According to PBEsol, ordered Sc<sub>0.4</sub>In<sub>0.2</sub>Ga<sub>0.4</sub>N (#71) (external pressure of 6 GPa) has a lattice parameter a of 3.112 Å, a lattice constant b of 4.429 Å, a c lattice constant of 15.36 Å, a ρ of 6.501 g/cc, an avg. NN distance r<sub>NN</sub> of 2.142 Å and an avg. NN distance at the Ga site (6 neighbors) of 2.183 Å. According to PBE, ordered TaW<sub>1.5</sub>Mo<sub>0.5</sub>N<sub>3</sub> (#38) has a lattice parameter a of 5.776 Å, a lattice constant b of 2.901 Å, a c lattice constant of 15.09 Å, a ρ of 14.36 g/cc, an avg. NN distance r<sub>NN</sub> of 2.199 Å and a shortest N–neighbor distance in the first coordination shell of 2.180 Å. According to PBEsol, Ba<sub>3</sub>Al<sub>2</sub>TiO<sub>8</sub> (#8) (-0.5% isotropic strain within the (001) plane) has a lattice parameter a of 14.20 Å, a lattice constant b of 3.806 Å, a c lattice constant of 7.903 Å, a ρ of 5.226 g/cc, an avg. NN distance r<sub>NN</sub> of 1.976 Å and a shortest O–neighbor distance in the first coordination shell of 1.761 Å. At the PBE level, RuPt2 (Immm) shows a lattice parameter a of 2.770 Å, a lattice constant b of 3.907 Å, a c lattice constant of 8.288 Å, a ρ of 18.19 g/cc and an avg. NN distance r<sub>NN</sub> of 2.728 Å. According to PBE, SnGeSiN4 (Pm) (+2% biaxial strain in the (001) plane) has a lattice parameter a of 8.370 Å, a lattice constant b of 3.209 Å, a c lattice constant of 8.211 Å, a ρ of 4.798 g/cc, an avg. NN distance r<sub>NN</sub> of 1.834 Å and a shortest Sn–neighbor distance in the first coordination shell of 2.003 Å. According to r2SCAN, Ir3CuAl12 (Pmm2) has a lattice parameter a of 4.391 Å, a lattice constant b of 7.699 Å, a c lattice constant of 7.199 Å, a ρ of 6.577 g/cc, an avg. NN distance r<sub>NN</sub> of 2.486 Å and a shortest Cu–neighbor distance in the first coordination shell of 2.404 Å. At the PBEsol level, ordered PdNiSi<sub>0.5</sub>Ge<sub>1.5</sub> (#6) shows a lattice parameter a of 5.484 Å, a lattice constant b of 3.485 Å, a c lattice constant of 5.954 Å, a ρ of 8.408 g/cc, an avg. NN distance r<sub>NN</sub> of 2.383 Å and a cell angle beta (conventional cell) of 90.22 °. At the r2SCAN level, Sn<sub>2</sub>Ge<sub>3</sub>Si<sub>7</sub> (#8) (-1.5% uniaxial deformation along [001]) shows a lattice parameter a of 21.02 Å, a lattice constant b of 3.968 Å, a c lattice constant of 6.496 Å, a ρ of 3.997 g/cc, an avg. NN distance r<sub>NN</sub> of 2.411 Å and a shortest Si–neighbor distance in the first coordination shell of 2.356 Å.